* TlPuVO₆ (thallium plutonium vanadium oxide) [C2]: r²SCAN+U Bader partial charge averaged over Tl sites 0.87 e, Bader partial charge averaged over Pu sites 2.74 e, Bader partial charge averaged over V sites 2.26 e, Bader partial charge averaged over O sites -0.98 e
* Li₄CrOsO₆ (lithium chromium osmium oxide) [C2]: r²SCAN with spin–orbit coupling magnetocrystalline anisotropy energy per unit volume 3.18 MJ/m³, MCA energy 1.0 meV per magnetic atom